Calculated properties

crystal	system	theory	remark	result
carbon dangling bond (C on a top-layer Si site, with three C neighbors) near the interface between SiO2 and the polar faces of 4H-SiC (model 4)	0.9 Å into the 4H-SiC from interface 1, the Si face, (0001), of 4H-SiC against SiO2, total charge +1, reaction: C-H + H in a bond of the channel → bare C + H2	r²SCAN + harmonic transition-state theory	one path at one site in one model; the bonds that change differ from those named; the reactants have a lower arrangement; only H's modes are counted; no tunnelling; the same calculation in HSE06 missed its lab check	kH/kD for the forward reaction at 125 °C 3.6; kH/kD for the forward reaction at 400 °C 2.2
SiO2 on Si0.75Ge0.25(001) strained to Si	Si dangling bond (backed by two Si and one Ge, a model of the Pb1 centre) near the interface, 1.0 Å into the Si0.75Ge0.25 from interface 1, total charge 0, reaction: Si• + H2 → Si-H + H	r²SCAN + harmonic transition-state theory	one path at one site in one model; only H's modes are counted; no tunnelling; the same calculation in HSE06 missed its lab check	kH/kD for the forward reaction at 125 °C 4.3; kH/kD for the forward reaction at 400 °C 2.7; reverse H/D kinetic isotope effect at 125 °C 1.5; reverse H/D kinetic isotope effect at 400 °C 1.5
non-defect Si–Si bond near the interface of Si(001) covered by Si4O5N2	0.1 Å into the amorphous Si4O5N2 from interface 2, total charge 0, reaction: Si-Si + H2 → Si-H + H-Si	r²SCAN + harmonic transition-state theory	one path at one site in one model; more than one step, with one saddle converged; only H's modes are counted; no tunnelling; not checked against measurements	kH/kD for the forward reaction at 125 °C 2.5; kH/kD for the forward reaction at 400 °C 2.2; reverse H/D kinetic isotope effect at 125 °C 3.5; reverse H/D kinetic isotope effect at 400 °C 2.2
ordinary In-O bond in the near-interface region of a-SiO2 on a-InGaZnO4, model 2	0.2 Å into the amorphous SiO2 from interface 2, total charge 0, reaction: In-O + H2 → In-H + H-O	r²SCAN + harmonic transition-state theory	one path at one site in one model; may include a change elsewhere in the stack; only H's modes are counted; no tunnelling; not checked against measurements	kH/kD for the forward reaction at 125 °C 1.6; kH/kD for the forward reaction at 400 °C 1.8; reverse H/D kinetic isotope effect at 125 °C 2.5; reverse H/D kinetic isotope effect at 400 °C 1.9
V_O defect in the interface region of a-Al2O3 on a-InGaZnO4	2.4 Å into the amorphous InGaZnO4 from interface 1, total charge +1, reaction: H in the O vacancy → the vacancy + H on a nearby anion	r²SCAN + harmonic transition-state theory	one path at one site in one model; the reactants have a lower arrangement; only H's modes are counted; no tunnelling; not checked against measurements	kH/kD for the forward reaction at 125 °C 2.0; kH/kD for the forward reaction at 400 °C 1.6
Si dangling bond with two N and one O back bonds near the Si(001)/Si2N2O interface	3.4 Å into the amorphous Si2N2O from interface 2, total charge 0, reaction: Si-H + H′2 → Si-H′ + HH′	r²SCAN + harmonic transition-state theory	one path at one site in one model; only H's modes are counted; no tunnelling; not checked against measurements	kH/kD for the forward reaction at 125 °C 1.6; kH/kD for the forward reaction at 400 °C 1.8; reverse H/D kinetic isotope effect at 125 °C 1.6; reverse H/D kinetic isotope effect at 400 °C 1.8
Si dangling bond (three O back bonds) near the SiO2/Si(001) interface (model 2)	2.6 Å into the amorphous SiO2 from interface 1, total charge 0, reaction: Si• + NH3 → Si-NH2 + H	r²SCAN + harmonic transition-state theory	one path at one site in one model; the released atom ends up bonded, not free; an end point may not be fully relaxed; a higher saddle may be missing; more than one step, with one saddle converged; only H's modes are counted, with one too many at the saddle; no tunnelling; not checked against measurements	kH/kD for the forward reaction at 125 °C 0.9; kH/kD for the forward reaction at 400 °C 1.0
AsGaIn≡As• defect near the interface of Al2O3 on As-ended In0.5Ga0.5As(001)	1.4 Å into the In0.5Ga0.5As from interface 2, the lower As-terminated (001) face of In0.5Ga0.5As against Al2O3, total charge 0, reaction: among the atoms of As• + HF, a step that breaks As-H and forms As-H	r²SCAN + harmonic transition-state theory	one path at one site in one model; a more direct path may be much lower; more than one step, with one saddle converged; only H's modes are counted; no tunnelling; not checked against measurements	kH/kD for the forward reaction at 125 °C 2.8; kH/kD for the forward reaction at 400 °C 2.0